thermal ALD of Mo on Mo(110) from Mo(N(CH3)2)4, then O2, then H2, doses: 10 Pa for 2 s then 100 Pa for 10 s then 100 Pa for 10 s, with 5 s purges
functional: a mean-field microkinetic model on rev-vdW-DF2 (worse than guessing on published processes)
remark: this model missed its lab check; the model has no sink for the precursor's carbon, so any that stays limits growth; saturation is unsure, as dense layers rebuild the surface; no growth of Mo, with solid MoO2 favoured; that may be false, as this functional puts deposition too far uphill
net Mo growth per cycle (100 °C): 0.00 atoms/nm²
net Mo growth per cycle (200 °C): 0.00 atoms/nm²
net Mo growth per cycle (300 °C): 0.00 atoms/nm²
net Mo growth per cycle (400 °C): 0.013 atoms/nm²

isolated Cr⁰–Re⁰ atom pair, ΔE = E_pair − ΣE_atom, lowest electronic state identified
functional: scalar-relativistic CCSD(T)
remark: not checked against measurements; lacks spin-orbit coupling, which matters here
interaction energy (1.1 Å apart): 71.62 eV
interaction energy (1.2 Å apart): 40.34 eV
interaction energy (1.3 Å apart): 21.65 eV
interaction energy (1.4 Å apart): 10.77 eV
interaction energy (1.5 Å apart): 4.723 eV
interaction energy (1.8 Å apart): -0.529 eV

vacuum-separated ZrO2 (011) slab containing 8 cation planes and constructed from the non-centrosymmetric orthorhombic structure (space group Pca2_1), bulk P along [001], H2O surface density of 2 per 38 Å² on each of the two faces
functional: r2SCAN+rVV10
remark: not checked against measurements; it may have no barrier to the lower form; sensitive to the arrangement of H; only metastable
vacuum level at the polarization's positive face minus that at its negative face: -2.05 eV

Si(100)-(2×1), with one Cl on each dimer atom, reaction MoO2Cl2 → MoO2Cl2(Cl)* (in which the surface's Si-Cl bond parts, with what it took from the surface in brackets), 1.18 nm² cell
functional: r2SCAN+rVV10
remark: this method missed its lab check on barriers
activation barrier (from the adsorbed state): 0.44 eV
transition-state energy (relative to the separated reactants): 0.14 eV

gas-phase BrCN fragmenting into CN and atomic bromine, parent molecule: cyanogen bromide
functional: CCSD(T)//ωB97X-D3(BJ)
remark: not checked against measurements
bond dissociation energy at 0 K: 3.71 eV

reaction WHF4(g) + e⁻ → WF4⁺(g) + H⁻(g) + e⁻
functional: CCSD(T)//ωB97X-D3(BJ)
remark: not checked against measurements
thermochemical threshold energy at 0 K: 10.64 eV

titanium aluminide (space group P4/mmm, #123), random vacancies on the Al sublattice, c = 11.8/100 per lattice site, or 24% relative to Al sites only, static ions, directional average
functional: PBEsol + Kubo-Greenwood
remark: not checked against measurements; the lattice partly rebuilt itself on relaxing; a cell changed shape, which a film might not allow
residual resistivity: 188 μΩ cm
residual resistivity per defect concentration: 16 μΩ cm per % of sites

(110)-stacked superlattice of perovskite-structured SrTiO3 and LaAlO3, period of 2 + 2 cation planes, relaxed to zero stress, P2/m symmetry, axes a_pc ≤ b_pc
functional: PBEsol on r2SCAN+rVV10 geometries
remark: this method missed its lab check
optical permittivity along a: 5.40
optical permittivity along b: 5.40
optical permittivity along c: 5.45

(3 NH2 + 1 NH3) per 4 top Al atoms on AlN(0001), reaction N-H* + Hf(NMe2)4 → N-Hf(NMe2)3* + HNMe2 (Hf(NMe2)4 = tetrakis(dimethylamido)hafnium), A = 1.00 nm² per cell
functional: ωB97M-V//r2SCAN+rVV10
remark: not checked against measurements; includes a surface proton's move; the gaseous product is hardly bound there; the polar slab has an unscreened field
reaction energy (from the separated reactants to the adsorbed products): -0.28 eV

the gas-phase reaction Si(CH3)3(NHSi(CH3)3) + cyclo[OSiH2OSiH2OSiH2] → Si(CH3)3(NHSiH2OSiH2OSiH2OSi(CH3)3), second reactant: a molecular model of a siloxane ring of three Si; surface modeled: silica
functional: r2SCAN-D4//ωB97X-D3(BJ)
remark: not checked against measurements
reaction enthalpy at 298 K: -56.9 kJ/mol

CH3C(CH3)NC(CH3)N* dissociation to CH3C(CH2)NC(CH3)N* + H* on the NiAl(110) surface exposing both Al and Ni
functional: harmonic transition-state theory on RPBE//rev-vdW-DF2
log10 of the forward rate constant in s⁻¹ (200 °C): 5.6
log10 of the forward rate constant in s⁻¹ (300 °C): 6.9
log10 of the forward rate constant in s⁻¹ (400 °C): 7.8
log10 of the backward rate constant in s⁻¹ (300 °C, per site at unit coverages): 5.3

2H-tungsten diselenide, H_i-P_Se, 2H polytype, at the measured lattice, charge 0, C3v symmetry, local vibrational mode: the 3rd highest of 4
functional: DFT (r2SCAN)
isotope shift of the harmonic wavenumber (D in place of the defect's H): -5.5 cm-1
harmonic H/D wavenumber ratio (D in place of the defect's H): 1.014

the gas-phase ligand exchange Ru(Me-amd)2(CO)2 + Si2H6 → RuH(Me-amd)(CO)2 + CH3NC(CH3)N(CH3)SiH2SiH3, Me-amd: N,N'-dimethylacetamidinate
functional: ωB97X-D3(BJ) (ωB97X-V for some structures)
reaction entropy at 298 K and 1 bar: 26.8 J/(mol K)
zero-point contribution to the reaction enthalpy: 4.8 kJ/mol

vacuum-separated HfO2 (111) slab containing 3 cation planes and constructed from the non-centrosymmetric orthorhombic structure (space group Pca2_1), polar axis along c, in-plane lattice parameters relaxed, areas refer to the as-cut cell, clean surfaces
functional: r2SCAN+rVV10
remark: not checked against measurements
mean cation Bader charge in cation layer 1 (counted from the polarization's positive face): 2.63 e
mean cation Bader charge in cation layer 2 (counted from the polarization's positive face): 2.66 e
mean cation Bader charge in cation layer 3 (counted from the polarization's positive face): 2.63 e

(Zn, Ti) co-doped layered hexagonal GaN with 8.33% Zn and 8.33% Ti on the cation sites, layers held flat, 0 GPa, Ga40Zn4Ti4N48 quasirandom supercell, single configuration
functional: r2SCAN+rVV10
volume per cation site: 22.28 Å³
c/a ratio: 1.406

2H-WS2 (space group P63/mmc), vacancy of S next to a vacancy of W, 2H polytype, at the measured lattice, charge 0, atom: W with 5 S at 2.28 to 2.42 Å, 2.3 Å from the defect
functional: PBEsol ΔSCF on r2SCAN geometries
remark: such values missed their lab check, which had only other elements; less sure, as charge may have moved towards the hole
core-level W 4f binding-energy shift (relative to the perfect crystal): 0.05 eV

a-Al2O3, reaction Al-O + H2 → Al-H + H-O of one molecule with one Al-O bond, for one representative 1.83 Å Al–O bond, attacked Al coordinated by 5 O, leaving O by 3 Al, at 98° and 107° to the breaking bond
functional: r2SCAN on r2SCAN+rVV10 geometries
remark: the same calculation in r2SCAN+rVV10 missed its lab check on reaction energies; a learned potential made the glass; other bonds change too; the search is unsure in glasses with a metal
reaction energy (from the free gas and the empty glass, negative if favourable): 1.72 eV

pristine anatase TiO2(101), C atom (bonded to 3 H and O) of intact adsorbed MeOH, at a coverage of 0.86/nm²
functional: PBEsol ΔSCF on r2SCAN+rVV10 geometries
remark: not checked against measurements
core-level C 1s binding-energy shift (relative to C bonded to 3 H and O in gaseous MeOH): -0.29 eV

gas-phase reaction [Au(Me-amd)]2 → 2 Au(Me-amd), Me-amd: N,N'-dimethylacetamidinato
functional: r2SCAN-D4//PBE0-D3(BJ)
remark: not checked against measurements
dissociation enthalpy at 298 K: 466.7 kJ/mol

gas-phase dissociative electron attachment e⁻ + Mo(O)MeCl → MoMeCl⁻ + O
functional: CCSD(T)//ωB97X-D3(BJ)
remark: not checked against measurements; some of this molecule's thresholds have a large triples correction
thermochemical threshold energy at 0 K: 5.21 eV

short-circuited Pt/PbZr0.5Ti0.5O3/Pt heterostructure (tetragonal P4mm film, all layers (001)-oriented), 17 cation planes thick, ending in (Zr,Ti)O2, ordered alloy, fcc Pt strained to fit the film, abrupt single-domain model, at the interface that the polarization points away from
functional: r2SCAN+rVV10
remark: not checked against measurements
distance from the film's outermost cations to the electrode's first plane: 2.37 Å
buckling of the electrode's first plane: 0.00 Å
Bader charge of the nearer half of the electrode: 1.36 e/nm²
mean Bader charge of the film's outermost O: -1.13 e
greatest height of the film's O beyond its outermost cations: 0.29 Å

monoclinic β-Ga2O3 (C2/m) with 4.17% of the Ga atoms replaced by W (1.6×10²¹ cm⁻³), r2SCAN cell dimensions of the dopant-free crystal, periodic neutral dopants on 6-coordinate sites with O ligands, local point group m, spin-orbit effects excluded
functional: LAK on r2SCAN geometries
remark: not checked against measurements; dopant states pin the Fermi level, so the carrier count is an estimate
shift of the valence band edge on doping (aligned at the host's cores): -0.041 eV
spectral weight kept by the valence band edge: 98 %
share of the valence band edge on W: 0.1 %
spin splitting of the valence band edge (minority minus majority): 0.019 eV
shift of the conduction band edge on doping (aligned at the host's cores): 0.107 eV
spectral weight kept by the conduction band edge: 82 %

SiC (space group F-43m), 30° Shockley partial, Burgers vector 1/6⟨112⟩, line along ⟨110⟩, glide plane (111), core structure: glide set, with its core atoms paired along the line, dipole array with cores 15 Å apart
functional: DFT (r2SCAN)
remark: not checked against measurements
smallest bond angle (at the Si core): 91 degrees
largest bond angle (at the Si core): 124 degrees
lowest change in an atom's Voronoi volume from the bulk (at the Si core): -4.6 %
highest change in an atom's Voronoi volume from the bulk (at the Si core): 11.9 %

the reaction CH2C(C)C* → CH2CC* + C* on Ru(0001)
functional: rev-vdW-DF2
C-C distance in the transition state (breaking bond): 1.89 Å
magnitude of the transition state's imaginary frequency (rigid slab): 343 cm-1
net Bader charge on the adsorbate in the transition state: -1.02 e
zero-point correction to the forward barrier: -0.04 eV

low-density a-InGaZnO4 (ρ = 4.75 g/cm³), In atom (bonded to 4 O and 1 H; to 5 O without the defect; 1.98 Å from the defect) at an O vacancy holding two H (charge 0; as two H on metals; the missing O was bonded to 2 In and 1 Ga; nearest metals Ga at 1.7 Å, In at 2.0 Å, In at 2.4 Å, Ga at 3.3 Å and Zn at 3.8 Å)
functional: HSE06 on r2SCAN geometries
remark: such values missed their lab check, which had only other elements; a learned potential made the glass
quadrupole coupling C_Q of ¹¹⁵In: -143 MHz

the gas-phase dissociative electron attachment e⁻ + TaCl5(OH2) → TaCl4(OH2)⁻ + Cl
functional: PBE0-D3(BJ)//ωB97X-D3(BJ)
remark: not checked against measurements
thermochemical threshold energy at 0 K: 2.03 eV

C15 MgCu2, J ∥ [10-1] on (111), single crystal, Fuchs-Sondheimer-type diffuse surfaces with p = 0
functional: r2SCAN + a Boltzmann size-effect model
remark: not checked against measurements; its bulk resistivity comes from a calculation that missed its lab check
square-wire resistivity at 295 K (5 nm wide): 16.0 μΩ cm
square-wire resistivity at 295 K (10 nm wide): 10.6 μΩ cm
square-wire resistivity at 295 K (20 nm wide): 7.66 μΩ cm

isolated V⁰–Cd⁰ atom pair, ΔE = E_pair − ΣE_atom, lowest electronic state identified
functional: scalar-relativistic Hartree-Fock
remark: not checked against measurements
interaction energy (2 Å apart): 4.430 eV
interaction energy (2.2 Å apart): 2.410 eV
interaction energy (2.4 Å apart): 1.386 eV
interaction energy (2.6 Å apart): 0.869 eV

adsorbed PH3 on Co(0001)
functional: detailed balance with unit sticking on r2SCAN+rVV10//rev-vdW-DF2
remark: the same calculation in rev-vdW-DF2 missed its lab check on binding energies; some starts fell apart, so it may be short-lived
log10 of the desorption rate constant in s⁻¹ (200 °C): 1.1
log10 of the desorption rate constant in s⁻¹ (300 °C): 3.5
log10 of the desorption rate constant in s⁻¹ (400 °C): 5.2

a shorted capacitor of wurtzite GaN (0001) between Ta(110) electrodes, 8 cation planes thick, bcc Ta strained to fit the film, single domain
functional: LDA on r2SCAN+rVV10 geometries
remark: the same calculation in HSE06 missed its lab check; an interface reacted; carriers spilled into the film in r2SCAN+rVV10, so barriers and fields reflect a pinned band edge, not the interface; in GaN, electron barriers came out too high and hole barriers too low
electron barrier (interface that the polarization points away from): -0.49 eV
electron barrier (interface that the polarization points toward): 0.80 eV
hole barrier (interface that the polarization points away from): 2.43 eV
hole barrier (interface that the polarization points toward): 1.14 eV

β-Si3N4(0001) with 6.0 OH and 6.0 NH per nm², reaction O-H* + Hf(MeCp)2Me(OMe) → O-Hf(MeCp)2(OMe)* + CH4 (Hf(MeCp)2Me(OMe) = methoxo(methyl)bis(methylcyclopentadienyl)hafnium), 1.50 nm² cell
functional: optB88-vdW//r2SCAN+rVV10
remark: not checked against measurements; the slab has a lower form
reaction energy (from the separated reactants to the adsorbed products): -2.76 eV
reaction energy (from the separated reactants to the separated products): -2.51 eV
reaction energy (from the separated reactants to the separated products, with the surface annealed): -2.60 eV
desorption energy of the gaseous product: 0.25 eV

ZnF2* → ZnF* + F* on Ir(111)
functional: r2SCAN+rVV10//rev-vdW-DF2
remark: this method puts whole depositions too far uphill
reaction energy (each species adsorbed separately): 0.11 eV